| formula | space group | method | remark | result | measured |
|---|---|---|---|---|---|
| D03 Cr₃Al | - | DFT (PBE) | doubtful | density 5.878 g/cm³; mean distance to the nearest neighbour 2.560 Å; lattice constant a 5.913 Å; mean distance from the Cr site to its 8 nearest neighbours 2.560 Å | - |
| BiNbO₄ | #65 | DFT (r2SCAN) | - | density 7.161 g/cm³; mean distance to the nearest neighbour 2.040 Å; lattice constant a 7.180 Å; lattice constant b 7.290 Å; lattice constant c 3.242 Å; mean distance from the Nb site to its 6 nearest neighbours 2.017 Å | BiNbO4 (phase not stated): density 7.297 g/cm³ (from XRD lattice parameters) |